Calculated properties

crystal	symmetry	case	functional	remark	result
polar orthorhombic (Pca21) ZrO2 with Gd on 12.5% of the cation sites and Ta on 12.5% of the cation sites	-	stress-free, one quasi-random Zr24Gd4Ta4O64 cell, uniform polarization reversal with oxygen crossing the cation planes, through Pbcm	HSE06 on r²SCAN+rVV10 geometries	4f levels left out	theoretical bandgap (at the transition state) 5.03 eV
gas-phase reaction Hf(CH3O)3Cp + Si(OH)(CH3)(OSiH3)2 → Hf(OSi(CH3)(OSiH3)2)(CH3O)3 + CpH	-	second reactant: a molecular model of a silanol beside a methyl; surface modeled: a low-k organosilicate	PW6B95-D3(BJ)//ωB97X-D3(BJ)	not checked against measurements	Δ_rH(298 K) -23.5 kJ/mol
the gas-phase dissociative ionization e⁻ + Mo(CO)4(PH3) → Mo(CO)4 + PH3⁺ + 2 e⁻	-	-	ωB97M-V//ωB97X-D3(BJ)	not checked against measurements	thermodynamic threshold energy at 0 K 11.12 eV
non-crystalline In–Ga–Zn oxide with [In]:[Ga]:[Zn] = 1:2:1	-	Ga atom (bonded to 4 O at 1.80 to 1.86 Å), quenched structure 2, no defects	HSE06 on r²SCAN geometries	such values missed their lab check; a learned potential made the glass	C_Q (e²qQ/h) of ⁷¹Ga -12.7 MHz
the intermediate in the aqueous cleavage of the Si-O bond of Si(OSiH3)2(OH)-OSiH3 (a cluster model of SiO2) by F⁻ with NH4⁺	-	3 further explicit waters, etchant at 1 mol/L, its parts already together, associative path; at this point: adduct	B3LYP-D4/C-PCM	-	Si–O(leaving group) distance 1.774 Å; Si–F bond distance (new bond) 1.726 Å; entering group–reaction centre–leaving group bond angle 179 °
interstitial C at the coincidence interface of Al-terminated θ-CuAl2(001) with two sheets of graphene	-	one solute atom per 1.08 nm², matched at 3:20 surface cells, rotated by 15°, graphene strained by 3.5% and -0.4%	rev-vdW-DF2	the same calculation in r2SCAN missed its lab check; an idealized interface, with no sites tried inside the graphene	W_sep(with solute) − W_sep(clean) per solute atom (Rice-Wang, solute on the graphene fracture surface) 4.66 eV
CoSi	P213	randomly placed interstitial C atoms, 3.1 per 100 lattice sites	PBEsol	the interstitials may not be on their most stable site	root-mean-square displacement of atoms from their ideal lattice positions 0.10 Å; largest principal strain against the perfect crystal at equal volume (in any cell, uncertain by up to 2 points) 0.7 %; average CN (interstitial–Si) 3.1; average CN (interstitial–Co) 3.1
reaction (CF3CO)2O(g) → CF3C(O)OC(O)CF2(g) + F(g)	-	parent molecule: trifluoroacetic anhydride	B2GP-PLYP-D3(BJ)//ωB97X-D3(BJ)	not checked against measurements	D_0 4.86 eV
Ga on W's site in free-standing monolayer 2H-WS2	-	-	rev-vdW-DF2	a lower bound, as the guest's own compounds aren't counted; not checked against measurements	E_f(q = 0), W-rich, μ_Ga = μ(solid Ga) 4.75 eV; E_f(q = 0), S-rich, μ_Ga = μ(solid Ga) 2.26 eV
O vacancy near the interface of a Hf0.5Zr0.5O2 and SiO2 bilayer on Si(001), Hf0.5Zr0.5O2 outermost	-	3.7 Å into the amorphous Hf0.5Zr0.5O2 from interface 3, the second interface of SiO2 with Hf0.5Zr0.5O2, at a site bonded to 2 Hf + 1 Zr, Fermi level at the VBM of Si, against O2 molecules	HISS	one site in one model; a lower structure may be missing; not checked against measurements	formation energy for a defect charge of +2 5.10 eV
gaseous W(CH3CH(CH3)O)Cl4	-	-	ωB97X-D3(BJ)	-	dipole moment μ 5.23 D
clean (111) surface of iridium	-	Ga atom (in Cl2Ga; bonded to 2 Cl, and to 2 Ir of the surface) of reacted GaCl3 (split into Cl2Ga (on Ir) and Cl (on Ir)), adsorption density 0.98 nm⁻²	r²SCAN on r²SCAN+rVV10 geometries	other products may be lower	Bader charge on Ga in the ground state 1.13 e; q_Bader(Ga) with the core hole (hole charge included) 1.14 e; Bader electron gain ΔN of the adsorbate in response to core ionization (overestimates the transferred charge) 0.94
α-cristobalite SiO2(101) surface with 4.9 single silanol groups per nm²	-	C atom (in C9H23Al2O2; bonded to H, O and 2 C; one of 2 alike) of the adsorbed product of the step O-SiMe3* + [AlMe2(OiPr)]2 → O-Al2Me3(OiPr)2* + SiMe4 (earlier: SiMe3(NMe2) binds at O-H and loses NMe2 as HNMe2), adsorption density 0.61 nm⁻²	r²SCAN ΔSCF on r²SCAN+rVV10 geometries	not checked against measurements; the product may have lower forms	core-level C 1s binding-energy shift (relative to C bonded to H, O and 2 C in gaseous [AlMe2(OiPr)]2) -0.22 eV; initial-state part of the C 1s shift (relative to C bonded to H, O and 2 C in gaseous [AlMe2(OiPr)]2) 0.35 eV; final-state (screening) part of the C 1s shift (relative to C bonded to H, O and 2 C in gaseous [AlMe2(OiPr)]2) -0.57 eV
gaseous Ru(acac)3	-	10 Pa in 100 Pa of N2, acac: acetylacetonate	unimolecular rate theory on ωB97M-V//PBE0-D3(BJ)	this method missed its lab check on main-group rates	log k upper limit (base 10, k in s⁻¹) for total one-step unimolecular decomposition at 100 °C -19.2; log k upper limit (base 10, k in s⁻¹) for total one-step unimolecular decomposition at 200 °C -11.2; log k upper limit (base 10, k in s⁻¹) for total one-step unimolecular decomposition at 300 °C -6.0; log k upper limit (base 10, k in s⁻¹) for total one-step unimolecular decomposition at 400 °C -2.2; minimum possible temperature for the overall single-step unimolecular decomposition rate to reach 0.01 s⁻¹ 405 °C
m-ZrO2(-111) hydroxylated with 4.5 bridging OH nm⁻²	-	reaction [C4H10O3P]H* + MoO2Cl2 → [C4H10O3P]MoOCl2(OH)* at a full inhibitor layer of butylphosphonic acid (bound by BuPO3H2 + OH* → PC4H10O3* + H2O; 4.5 per nm²), less one molecule per cell,, at a gas pressure of 10 Pa, in a 1.33 nm² simulation cell	transition-state theory on rev-vdW-DF2//r²SCAN+rVV10	not checked against measurements; an unconfirmed saddle; the reference layer relaxed to a lower form; with estimated vibrations	log10(k/s⁻¹) from the adsorbed state at 400 °C 3.9
solid C8H12GeO8 (SMILES CC(=O)[O][Ge]([O]C(C)=O)([O]C(C)=O)[O]C(C)=O)	-	hypothetical molecular crystal built by substitution into the Si analogue's structure, P-421c, 2 f.u. per primitive cell	rev-vdW-DF2	this method missed its lab check on differences between like compounds; melting and decomposition are ignored; this functional's sublimation energies depend on the pseudopotentials	log10 of the vapor pressure in Pa at 25 °C -3.8; log10 of the vapor pressure in Pa at 100 °C 0.1; log10 of the vapor pressure in Pa at 150 °C 2.0; log10 of the vapor pressure in Pa at 200 °C 3.4; sublimation temperature at 1 Torr vapor pressure 427 K